amorphous oxide of In and Zn in the atomic ratio 1:2, O atom (bonded to 4 Zn; 3.85 Å from the defect) at interstitial H (charge -1; as H on metal; nearest metals Zn at 1.8 Å, In at 2.0 Å, Zn at 2.8 Å, Zn at 3.0 Å and In at 3.0 Å) | DFT (r2SCAN) (remark: not checked against measurements; a learned potential made the glass; usually not the lowest form at this charge; without the cell's charged background, about 0.2 eV higher per unit of positive charge; with the core hole its sign may differ) | initial-state ΔBE(O 1s) vs. the O mean in the defect-free film 0.21 eV | initial-state ΔBE(O 1s) vs. the same atom without the defect 0.03 eV
IrSi (space group Pnma), interstitial Nb | optB86b-vdW on r2SCAN geometries (remark: not checked against measurements; it pushes an atom of Ir off its site) | heat of solution of Nb from bulk niobium 2.02 eV
HI* → H* + I* on Co/Si-terminated CoSi₂(110) | harmonic transition-state theory on r2SCAN+rVV10//rev-vdW-DF2 (remark: the same calculation in rev-vdW-DF2 missed its lab check on barriers) | decadic logarithm of the forward rate coefficient in s⁻¹ at 200 °C 12.1 | decadic logarithm of the forward rate coefficient in s⁻¹ at 300 °C 12.2 | decadic logarithm of the forward rate coefficient in s⁻¹ at 400 °C 12.3 | base-10 logarithm of the per-site reverse rate constant in s⁻¹ at 300 °C and unit coverages -0.3 | log10 of the reactive sticking coefficient at 300 °C 0.0
amorphous oxide of In and Ga in the atomic ratio 3:1, O atom (of a hydroxyl; neighbours In at 2.19 Å (which has 6 O), In at 2.24 Å (6 O), In at 2.48 Å (6 O); H at 0.979 Å; 0.98 Å from the defect) at interstitial H (charge +1; as a hydroxyl; nearest metals In at 2.5 Å, In at 2.7 Å, In at 2.9 Å, In at 3.0 Å and In at 3.1 Å) | LAK on r2SCAN geometries (remark: such values missed their lab check; a learned potential made the glass) | electric quadrupole coupling constant C_Q of the O-17 nucleus -6.10 MHz | asymmetry η_Q of the quadrupole coupling tensor 0.57